{"compound": "La2S3", "space_group": "Fddd", "method": "HSE06", "calculated E_g (direct) [eV]": 3.236, "measured": "La2S3 (γ, Th3P4-defect structure, I-43d): optical gap 2.8 eV"}
{"compound": "Sr3SiO5", "space_group": "P-43m", "method": "WC", "calculated E_g (direct) [eV]": 2.964}